Ba3PbTa2O9 (P-3m1) | OFR2 | theoretical band gap: 2.6 eV
Nb2Si (P63/mmc) | vdW-DF3-opt2 | theoretical band gap: 0.0 eV
SrBaI<sub>2</sub>Br<sub>2</sub> (Pmn2<sub>1</sub>) | rev-vdW-DF2 | theoretical band gap: 3.5 eV
MnGaO<sub>3</sub> (manganese gallium oxide) (P6<sub>3</sub>/mmc) | PBEsol | theoretical band gap: 0.0 eV
ilmenite-type ZnGeO3 (R-3) | r2SCAN | theoretical band gap: 3.1 eV
Y<sub>2</sub>GaScInN<sub>5</sub> (Cm) | evGW@r2SCAN | theoretical band gap: 2.5 eV
Mg<sub>2</sub>CdZn<sub>2</sub>S<sub>5</sub> (magnesium cadmium zinc sulfide) (I-4m2), -1.5% biaxial strain parallel to (001) | DD-RSH-CAM | theoretical band gap: 4.1 eV
Al<sub>2</sub>Li<sub>2</sub>SeTe<sub>3</sub> (P3m1) | optB86b-vdW | theoretical band gap: 0.0 eV
YNa<sub>2</sub>SbTe<sub>4</sub> (P2/m) | revPBE0 | theoretical band gap: 2.1 eV
Na<sub>4</sub>ZnAs<sub>2</sub> (sodium zinc arsenide) (R-3m), -2.4% biaxial strain parallel to (0001) | WC | theoretical band gap: 0.5 eV
Ag2CdVS2Te2 (Fmm2, orthorhombic) | HSE06 (remark: doubtful) | theoretical band gap: 0.2 eV
VTi<sub>2</sub>Si<sub>2</sub>Ge (Cmmm) | HSE03 | theoretical band gap: 0.0 eV